At the PBEsol level, BaCuSe2 (space group P4/nmm) (remark: without LO-TO splitting) shows a highest optical phonon frequency at Γ of 223 1/cm.